MACE-MPA-0 (machine-learned potential) predicts that SnHg₅Ca₅Li (No. 44) has an average volume per atom of 26.5 A^3/atom.